DFT results

1. O2* on Rh(211) with C5H5 preadsorbed at 1.7 nm⁻², in-plane cell area 1.78 nm²: rev-vdW-DF2 (remark: this method missed its lab check on clean surfaces; it may split as it lands; the search may have missed a lower arrangement of the layer) adsorption energy E_ads (negative = bound) -2.38 eV
2. the reaction acac* + HCOOH* → Hacac* + HCOO* on Pt(111), Hacac: acetylacetone (enol), acac: acetylacetonate: RPBE//rev-vdW-DF2 activation barrier with respect to the separately adsorbed reactants 0.14 eV